Computed values

## B24AuSi7 (space group #1), dopants on mutually distant sites
CHGNet 0.3.0 (machine-learned potential) results
remark: doubtful: the cells may differ in a second way, such as a distortion that only some of them made, so their differences needn't come from the stated change
E(pair) − E(isolated defects): -0.149 eV

## Cs4In2SeCl9 (space group #8), two dopants in close proximity
hybrid DFT (HSE06) results
remark: doubtful: it includes the strain energy of another functional's geometry
E(pair) − E(isolated defects): -2.913 eV

## Mg2Zn5FeSe4Te4 (space group #8), two dopants in close proximity
HSE12 results
remark: doubtful: it includes the strain energy of another functional's geometry
E(pair) − E(isolated defects): -0.132 eV

## BaSr5TiO8 (space group #71), dopants on mutually distant sites
SOGGA results
E(pair) − E(isolated defects): -0.051 eV